When gaseous CuCl(PF3) (name: chloro(trifluorophosphine)copper) is calculated with ωB97M-V without VV10//ωB97X-D3(BJ) (remark: not checked against measurements), the rotationally averaged electronic polarisability in the static limit is 9.33 Å^3.
We ran r2SCAN+rVV10 on the removal of one surface atom as HfF4(g) on initially clean amorphous HfO₂ with 10.0 O atoms per nm² each replaced by 2 F (1.20 nm² supercell) (remark: not checked against measurements; a rebuilt layer, which a real surface needn't reach; an upper bound; one patch of a glass that a learned potential made; the slab may be too thin) and found that its ΔE_removal at the most favorable site found, with any ligands drawn from the surface is 2.70 eV.
We ran PBE0-D3(BJ)//ωB97X-D3(BJ) on Co(PF₃)₂⁻ formation through loss of neutral PF₃ in DEA to gaseous Co(PF₃)₃ (remark: not checked against measurements; the double hybrid and the other functionals disagree; a ground state's spin is unsure) and found that its 0 K thermochemical limit for the reaction is 0.42 eV.
When layered hexagonal (held flat) AlN with Hf on 12.5% of the cation sites and compensating vacancies on 4.17% of the cation sites (stress-free, one quasi-random Al40Hf6N48 cell) is calculated with DFT (PBEsol) (remark: not checked against measurements), the lattice constant a is 3.356 Å and the cell parameter c is 4.234 Å.